Computed values

* AgSnO(PO₄) (C2/c), (100)-oriented surface, top layer O, then O and AgSnOP: DFT-r2SCAN unoccupied surface-state depth (E_c − E_ss) 0.42 eV, isotropic surface stress f (tensile positive) 2.1 N/m
* Cu2CdSiTe2S2 (C2), (001) surface, ending in half a plane of Cd over Te: DFT-r2SCAN unoccupied surface-state depth (E_c − E_ss) 0.15 eV, isotropic surface stress f (tensile positive) 1.2 N/m
* (001) chalcopyrite ZnSiSb₂ surface, top layer half a layer of Sb, then ZnSi: r2SCAN+rVV10 unoccupied surface-state depth (E_c − E_ss) 0.40 eV, isotropic surface stress f (tensile positive) 0.8 N/m
* (110) rutile titanium dioxide surface (P4₂/mnm), top layer O, then Ti₂O₂: DFT-r2SCAN unoccupied surface-state depth (E_c − E_ss) 0.15 eV, isotropic surface stress f (tensile positive) 1.2 N/m
* α-P3N5 (C2/c), (100) surface, ending in PN2 over PN, PN2 and N: DFT-r2SCAN unoccupied surface-state depth (E_c − E_ss) 0.77 eV, isotropic surface stress f (tensile positive) 1.0 N/m
* (210) PdP₂O₆ surface (Pmna), top layer half a layer of O, then PO: DFT-r2SCAN unoccupied surface-state depth (E_c − E_ss) 1.03 eV, isotropic surface stress f (tensile positive) 0.4 N/m
* CuAs2 (P21/c), (10-1) surface, ending in Cu over As: DFT-r2SCAN unoccupied surface-state depth (E_c − E_ss) 0.29 eV, isotropic surface stress f (tensile positive) -0.1 N/m
* Sr3BCNCl2 (Pnma), (100) surface, ending in Cl over Cl: DFT-r2SCAN unoccupied surface-state depth (E_c − E_ss) 0.21 eV, isotropic surface stress f (tensile positive) 0.1 N/m
* lisiguangite (BiCuPtS₃), (010)-oriented surface, top layer BiCuPtS₃, then BiCuPtS₃: DFT-r2SCAN unoccupied surface-state depth (E_c − E_ss) 0.32 eV, isotropic surface stress f (tensile positive) 0.8 N/m
* (001) Zn₂Ge₂AsP₃ surface (C2), top layer half a layer of As, then Zn: DFT-r2SCAN unoccupied surface-state depth (E_c − E_ss) 0.46 eV, isotropic surface stress f (tensile positive) 2.7 N/m
* MgSiP₂ (magnesium silicon phosphide) (Pna2₁), (010)-oriented surface, top layer P, then MgSi: DFT-r2SCAN unoccupied surface-state depth (E_c − E_ss) 0.59 eV, isotropic surface stress f (tensile positive) 0.5 N/m
* Ni3Se4O10Cl2 (C2/m), (010) surface, ending in half a plane of NiCl2 over 3 O: r2SCAN+U unoccupied surface-state depth (E_c − E_ss) 0.53 eV, isotropic surface stress f (tensile positive) -0.2 N/m